LDA predicts that neutral v$_\text{C}$ in V$_2$CGe (No. 160) (28 atoms/cell) has a density of states within about 0.4 eV of the Fermi level of 0.648 states/eV per atom. optB86b-vdW predicts that neutral Ni$_\text{Sn}$ (9-fold site) in Ca$_2$NiSn$_2$ (No. 12) (30 atoms/cell) has a density of states within about 0.4 eV of the Fermi level of 0.586 states/eV per atom. r²SCAN gives Sn$_\text{Nb}$ in niobium monosulfide (No. 164) (site fraction 1/18) a density of states within about 0.4 eV of the Fermi level of 0.557 states/eV per atom. GGA-PBEsol gives Pt$_\text{Pd}$ in Sr$_2$PdSn$_3$ (No. 69) (site fraction 1/4) a density of states within about 0.4 eV of the Fermi level of 0.451 states/eV per atom. r²SCAN predicts that Co$_2$Sn$_{13}$ (No. 2) has a density of states within about 0.4 eV of the Fermi level of 0.393 states/eV per atom. HSE predicts that Cu substituting for Cr in Mo7Cr (R-3m) (1 in 4) has a density of states within about 0.4 eV of the Fermi level of 0.472 states/eV per atom. LDA gives neutral V$_\text{Mo}$ (site 2 of 3) in TiMo$_3$Te$_8$ (No. 25) (24 atoms/cell) a density of states within about 0.4 eV of the Fermi level of 0.749 states/eV per atom. HSE gives P$_\text{C}$ (site 5 of 6) in HfTa$_2$Nb$_3$C$_6$ (No. 156) (site fraction 1/24) a density of states within about 0.4 eV of the Fermi level of 0.241 states/eV per atom. optPBE-vdW predicts that Ru$_4$IrCo$_9$ (No. 156) (remark: doubtful) has a density of states within about 0.4 eV of the Fermi level of 1.107 states/eV per atom, a spin polarisation near the Fermi level of -20.02 % and a largest spin moment on one atom of 1.627 μB. HSE gives Ca$_2$Cu$_3$Ga (No. 194) a density of states within about 0.4 eV of the Fermi level of 0.335 states/eV per atom. v2-sregTM predicts that Sn$_\text{Al}$ (10-fold site) in Zr$_2$Al$_3$ (No. 43) (site fraction 1/18) has a density of states within about 0.4 eV of the Fermi level of 0.526 states/eV per atom. r²SCAN+rVV10+SOC predicts that Ba$_2$MgCu$_3$As$_4$ (No. 115) has a density of states within about 0.4 eV of the Fermi level of 0.213 states/eV per atom. GGA-PBEsol gives W substituting for Ta in HfTaC2 (R-3m) (1 in 7) a density of states within about 0.4 eV of the Fermi level of 0.278 states/eV per atom. HSE predicts that Ca$_3$Mg$_3$In$_8$ (No. 12) has a density of states within about 0.4 eV of the Fermi level of 0.297 states/eV per atom. r²SCAN gives neutral Sc$_\text{Pd}$ in ScTiPd$_2$ (No. 123) (32 atoms/cell) a density of states within about 0.4 eV of the Fermi level of 1.087 states/eV per atom. r²SCAN+D3(BJ) predicts that neutral La$_\text{i}$ in La$_6$Al$_2$O (No. 225) (36 atoms/cell) has a density of states within about 0.4 eV of the Fermi level of 0.957 states/eV per atom. LDA gives Y substituting for Ti in B11 TiAu (P4/nmm) (1 in 16) a density of states within about 0.4 eV of the Fermi level of 0.674 states/eV per atom. r²SCAN predicts that a neutral Ti vacancy in TiV2Sn (P42/mmc) (32-atom cell) has a density of states within about 0.4 eV of the Fermi level of 1.213 states/eV per atom. HSE predicts that Ge$_\text{Si}$ in La$_4$Si$_2$Sb (No. 122) (site fraction 1/8) has a density of states within about 0.4 eV of the Fermi level of 0.604 states/eV per atom. LDA gives Br$_\text{Se}$ in TaW$_3$S$_6$Se$_2$ (No. 25) (site fraction 1/4) a density of states within about 0.4 eV of the Fermi level of 0.168 states/eV per atom. GGA-PBEsol predicts that Mn$_\text{Al}$ in CsCl-type ruthenium aluminide (site fraction 1/16) has a density of states within about 0.4 eV of the Fermi level of 0.762 states/eV per atom, a spin polarisation near the Fermi level of 4.47 % and a largest spin moment on one atom of 2.466 μB. r²SCAN gives B$_\text{S}$ (site 3 of 3) in Sc$_6$GeS$_5$ (No. 12) (site fraction 1/20) a density of states within about 0.4 eV of the Fermi level of 0.392 states/eV per atom. OFR2 gives CaMgY$_2$ (No. 99) a density of states within about 0.4 eV of the Fermi level of 1.346 states/eV per atom. r²SCAN+rVV10 predicts that I$_\text{Te}$ (site 4 of 4) in NbWMo$_2$Te$_8$ (No. 187) (site fraction 1/32) (remark: doubtful: the cells may differ in a second way, such as a distortion that only some of them made, so their differences needn't come from the stated change) has a density of states within about 0.4 eV of the Fermi level of 0.311 states/eV per atom.